GeC$_{7}$ (space group P-43m); DFT-PBEsol; density: 4.593 g/cc; average nearest-neighbor distance: 1.644 Å; lattice constant a: 3.841 Å; average distance from Ge to its 4 nearest neighbors: 1.807 Å; average distance from C to its 4 nearest neighbors: 1.647 Å